First-principles data

Co₆Al₅Si in Cmmm by r2SCAN meta-GGA => net magnetization 0.00 μB/atom
AgMg₂AlTe₄ in Pmn2₁ by r2SCAN meta-GGA => net magnetization 0.00 μB/atom